Simulation summary

Task: estimate the ωB97X-D3(BJ) result for gaseous InMe3(py)⁺ (doublet, cation of: trimethyl(pyridine)indium).
Answer: highest Hirshfeld spin population on one methyl ligand 0.81 and Hirshfeld spin population on the pyridine ligand 0.01

Q: What does ωB97X-D3(BJ) give for gaseous GaMe2(OCH2CF3)⁺ (doublet, cation of: dimethyl(2,2,2-trifluoroethoxo)gallium)?
A: The highest Hirshfeld spin population on one methyl ligand is 0.68 and the Hirshfeld spin population on the 2,2,2-trifluoroethoxo ligand is 0.07.

Q: What does ωB97X-D3(BJ) give for gaseous InMe2(OH)⁻ (doublet, anion of: hydroxodimethylindium)?
A: The highest Hirshfeld spin population on one methyl ligand is 0.12 and the Hirshfeld spin population on the hydroxo ligand is 0.06.

Task: estimate the ωB97X-D3(BJ) result for gaseous SnMe2(OH)2⁻ (doublet, anion of: dihydroxodimethyltin).
Answer: highest Hirshfeld spin population on one methyl ligand 0.06 and Hirshfeld spin population on each hydroxo ligand 0.18

Task: estimate the ωB97X-D3(BJ) result for gaseous BMe3(OH2)⁺ (doublet, cation of: aquatrimethylboron).
Answer: highest Hirshfeld spin population on one methyl ligand 0.67 and Hirshfeld spin population on the aqua ligand 0.03

Task: estimate the ωB97X-D3(BJ) result for gaseous InMe2F⁺ (doublet, cation of: fluorodimethylindium).
Answer: highest Hirshfeld spin population on one methyl ligand 0.73 and Hirshfeld spin population on the F atom 0.04

Q: What does ωB97X-D3(BJ) give for gaseous SnMe3(SMe)⁻ (doublet, anion of: (methanethiolato)trimethyltin) (remark: the ion is at best metastable)?
A: The highest Hirshfeld spin population on one methyl ligand is 0.20 and the Hirshfeld spin population on the methanethiolato ligand is 0.28.

Q: What does ωB97X-D3(BJ) give for gaseous SnMe2(OMe)2⁻ (doublet, anion of: dimethoxodimethyltin)?
A: The highest Hirshfeld spin population on one methyl ligand is 0.06 and the Hirshfeld spin population on each methoxo ligand is 0.16.